Within PET-OMAD-S+D3(BJ) (machine-learned potential), Ga7P4Sb3 (Cm, #8) (Cm-ordered, unlike-pair fraction 33%) is found to have an E_rel (reference: Cm ordering, 52% unlike pairs) of 2.966 meV atom⁻¹.